AM05 gives TlNa2PSe4 (I-42m) a harmonic mean of the directional hole effective masses of 1.231 m_e.
DFT-HSE06 predicts that CdSn$_2$I$_3$Br$_3$ (Cm, no. 8) has a harmonic mean of the directional hole effective masses of 0.700 m_e.
WC gives TlInCl$_3$ (R3, no. 146) a harmonic mean of the directional hole effective masses of 1.087 m_e.
TASK predicts that LaLuCu$_2$O$_2$Te$_2$ (P4mm, no. 99) has a harmonic mean of the directional hole effective masses of 0.470 m_e.
HLE17 gives K$_2$Pd$_3$Te$_4$ (Fmmm, no. 69) a harmonic mean of the directional hole effective masses of 0.779 m_e.
r2SCAN+rVV10 gives BaSr$_3$Bi$_2$O (Immm, no. 71) a harmonic mean of the directional hole effective masses of 0.246 m_e.
DFT-PBEsol gives LiAg$_3$TiSe$_2$S$_2$ (Cmm2, no. 35) a harmonic mean of the directional hole effective masses of 0.577 m_e, a polycrystalline shear modulus in the Voigt-Reuss-Hill approximation of 14.10 GPa, an E$_{VRH}$ of 37.52 GPa, a highest zone-center phonon frequency of the computed cell of 360.3 cm⁻¹, a Hill-averaged Poisson ratio of 0.330 and a longitudinal sound velocity v$_l$ (polycrystalline) of 3.409 km/s.
DFT-r2SCAN gives Ca6SeTe3S2 (C2) a harmonic mean of the directional hole effective masses of 0.405 m_e, a highest zone-center phonon frequency of the computed cell of 250.6 cm⁻¹ and an alloy formation enthalpy from the C2/m parent compounds Ca$_6$SeTe$_5$ and Ca$_6$SeS$_5$ of 44.38 meV per atom.
DFT-r2SCAN gives SrSnP$_2$O$_8$ (C2/m, no. 12) (remark: doubtful) a harmonic mean of the directional hole effective masses of 2.056 m_e.
DFT-r2SCAN gives Ca$_2$Zn$_3$CdSe$_2$Te$_4$ (C2, no. 5) (remark: doubtful) a harmonic mean of the directional hole effective masses of 1.066 m_e.
mBEEF gives GaSc$_4$N$_5$ (Imm2, no. 44) (remark: doubtful) a harmonic mean of the directional hole effective masses of 1.530 m_e.
MS1 gives Ca4TeSF4 (C2/m) (remark: doubtful) a harmonic mean of the directional hole effective masses of 0.661 m_e.
DFT-r2SCAN gives BaSr$_3$H$_6$Br$_2$ (Cm, no. 8) a harmonic mean of the directional hole effective masses of 0.380 m_e, a highest zone-center phonon frequency of the computed cell of 1053 cm⁻¹ and an alloy formation enthalpy from the P$\bar{3}$m1 parent compounds Ba$_2$H$_3$Br and Sr$_2$H$_3$Br of 7.816 meV per atom.
DFT-r2SCAN gives Sr4PbTe5 (I4/m) (remark: doubtful) a harmonic mean of the directional hole effective masses of 0.587 m_e.
DFT-r2SCAN gives ZnCdI$_4$ (P222$_1$, no. 17) a harmonic mean of the directional hole effective masses of 0.802 m_e.
r2SCAN+D3(BJ)-ATM predicts that Mg$_2$CdZnSe$_2$S$_2$ (Cm, no. 8) (remark: doubtful) has a harmonic mean of the directional hole effective masses of 0.632 m_e.
DFT (LDA) gives InAl$_5$As$_6$ (C222, no. 21) a harmonic mean of the directional hole effective masses of 0.271 m_e.
DFT-HSE06 gives Sc$_2$GaAlN$_4$ (P3m1, no. 156) (remark: doubtful) a harmonic mean of the directional hole effective masses of 3.552 m_e.
r2SCAN+D4 predicts that In$_2$AlGaSe$_4$ (P1, no. 1) has a harmonic mean of the directional hole effective masses of 0.508 m_e.
DFT-r2SCAN gives GeC$_2$N$_2$S$_2$ (P$\bar{1}$, no. 2) (remark: doubtful) a harmonic mean of the directional hole effective masses of 1.123 m_e.
DFT (LDA) predicts that LiTaO2 (P63/mmc) has a harmonic mean of the directional hole effective masses of 0.623 m_e, a polycrystalline shear modulus in the Voigt-Reuss-Hill approximation of 121.9 GPa, an E$_{VRH}$ of 299.5 GPa, a C11 of 503.7 GPa and a C12 of 127.2 GPa.
DFT-r2SCAN predicts that CdSnSSe (R-3m) has a harmonic mean of the directional hole effective masses of 0.425 m_e.
DFT-PBEsol predicts that K4SnPbSe2Te2 (Pm) has a harmonic mean of the directional hole effective masses of 0.506 m_e, a polycrystalline shear modulus in the Voigt-Reuss-Hill approximation of 6.38 GPa, an E$_{VRH}$ of 16.67 GPa, a highest zone-center phonon frequency of the computed cell of 214.0 cm⁻¹, an alloy formation enthalpy from the P21/m parent compounds K$_2$PbSeTe and K$_2$SnSeTe of 0.174 meV per atom and a Hill-averaged Poisson ratio of 0.306.
DFT-PBEsol predicts that KB$_2$BiO$_6$ (R$\bar{3}$, no. 148) (remark: doubtful) has a harmonic mean of the directional hole effective masses of 5.137 m_e.
TM gives BaSn$_2$Te$_3$ (P$\bar{3}$m1, no. 164) a harmonic mean of the directional hole effective masses of 0.203 m_e.
DFT-r2SCAN predicts that Li$_2$SnGeBr$_6$ (R3, no. 146) (remark: doubtful: this method may have relaxed the cell to another structure than the given one) has a harmonic mean of the directional hole effective masses of 1.345 m_e.
vdW-DF-cx predicts that Na2MgZrSe4 (P2/m) has a harmonic mean of the directional hole effective masses of 0.423 m_e.
DFT-r2SCAN predicts that YSi$_2$NbO$_8$ (I$\bar{4}$m2, no. 119) has a harmonic mean of the directional hole effective masses of 2.495 m_e.
DFT-PBEsol gives MgZn$_2$SSe$_2$ (Cm, no. 8) a harmonic mean of the directional hole effective masses of 0.358 m_e, a polycrystalline shear modulus in the Voigt-Reuss-Hill approximation of 23.88 GPa, an E$_{VRH}$ of 63.50 GPa, a Hill-averaged Poisson ratio of 0.330 and a longitudinal sound velocity v$_l$ (polycrystalline) of 4.695 km/s.
DFT (LDA) gives BaSrTe$_2$ (R3m, no. 160) a harmonic mean of the directional hole effective masses of 0.340 m_e.
rVV10 gives Hf2SnS4Se2 (P-3m1) a harmonic mean of the directional hole effective masses of 0.606 m_e, a polycrystalline shear modulus in the Voigt-Reuss-Hill approximation of 21.30 GPa, an E$_{VRH}$ of 53.58 GPa, a C11 of 123.9 GPa and a C12 of 27.50 GPa.
GAM gives CuAuAl2O4 (P-6m2) (1 + 1 superlattice) (remark: doubtful) a harmonic mean of the directional hole effective masses of 0.793 m_e.